First-principles data

| Compound | Symmetry | Theory | Remark | Formation enthalpy [eV atom⁻¹] |
|---|---|---|---|---|
| TiPd2In | P63/mmc | hybrid DFT (HSE06) | doubtful: it includes the strain energy of another functional's geometry | -0.67 |
| monoclinic Ga2AlAsTeS2 | Cm | DFT (LDA) | doubtful: it includes the strain energy of another functional's geometry | -0.53 |
| monoclinic Hg3Zn2Se2Te3 | Cm | DFT (r2SCAN) | - | -0.38 |
| orthorhombic Bi2MoO6 | Aea2 | DFT (r2SCAN) | - | -1.79 |
| monoclinic Li3Cu2O4 | C2/m | DFT-PBEsol | - | -1.33 |
| monoclinic Sc2Mo2C3 | C2/m | DFT-PBEsol | - | -0.51 |
| monoclinic SnGe2Si3C2 | Cm | MACE-MPA-0 (machine-learned potential) | doubtful: it relaxed to a cell whose proportions differ from the given one's by over 8% | 0.40 |
| rhombohedral Co7Cu | R-3m | DFT (r2SCAN) | - | 0.01 |